DFT results

With rev-vdW-DF2//r2SCAN+rVV10, we obtain for the reaction OH(surface) + HF(g) → F(surface) + H2O(g) on (0001) surface of GaN, three quarters of its topmost gallium atoms capped by OH and the remainder by H2O, after exchanging 2.9 OH per square nanometer for fluorine (lateral cell area of 1.05 nm²) (remark: not checked against measurements; the polar slab has an unscreened field; the starting surface has a lower form) a mean reaction energy between zero coverage and this coverage of -0.29 eV and a mean differential reaction energy over the coverage step from 1.0 per nm² to this coverage of -0.27 eV.

With HISS, we obtain for the nitrogen-on-oxygen substitutional defect in InGaZnO4 (amorphous, low density, 4.75 g/cm³) (threefold O site in the pristine host, with Ga at 1.84 Å and In at 2.04 and 2.11 Å) (remark: a learned potential made the glass; not checked against measurements, and a related check on crystals missed; a single hole may be bound too weakly; one site in one model) a (+/0) thermodynamic transition level below the conduction band edge of 2.14 eV, a (0/-) thermodynamic transition level below the conduction band edge of 1.00 eV, a (+/0) thermodynamic transition level above the valence band edge of 1.23 eV and a (0/-) thermodynamic transition level above the valence band edge of 2.37 eV.